First-principles data

* LaPd4In2 (I4/mmm), (101) surface, 13.1 Å film: PBEsol surface formation energy 1.19 J m⁻²
* NbMoS2Se2 (Cm): r2SCAN+D3(BJ) formation energy -1.01 eV/atom
* NbTaS4 (#10): mBEEF electronic density of states near the Fermi level (within about 0.4 eV) 0.488 states/eV per atom
* Ir5Ta(100) surface (#65), 5.8-Å-thick slab: HSE06 electronic density of states near the Fermi level (within about 0.2 eV) 0.752 states/eV per atom
* Ru3Ni2Al5 (P2/m): LDA calculated E_g 0.00 eV
* BaAg2HfSe4 (I222), (100) surface, 10.0 Å film: LDA ionization energy 5.75 eV
* Zn3MgSSe3(010) surface (#8), 8.0-Å-thick slab: HSE06 surface formation energy 0.37 J m⁻²
* Al5Ga2InN8 (#156): HSE06 calculated maximum gap around the Fermi energy 2.640 eV, calculated energy gap between occupied and unoccupied states 2.640 eV
* pyrite lithium superoxide: PBEsol electronic density of states near the Fermi level (within about 0.4 eV) 1.200 states/eV per atom
* MnFe6Ge6 (P6/mmm), Ga substituting for Ge (site 1 of 3), 16.7% Ga: PBEsol length of lattice vector a 4.922 Å, cell length c 7.943 Å, average distance from the dopant site to its 6 nearest neighbors 2.446 Å, relative change in volume per atom 0.392 %
* GaZnPu (#74): PET-OMat-S (machine-learned potential) formation energy -0.38 eV/atom
* alpha-MoB2 (P6/mmm), neutral Mo vacancy, 24-atom cell: r²SCAN (remark: doubtful: the average over energy may be far from the value at the Fermi level itself, and can even change the other way) electronic density of states near the Fermi level (within about 0.4 eV) 0.437 states/eV per atom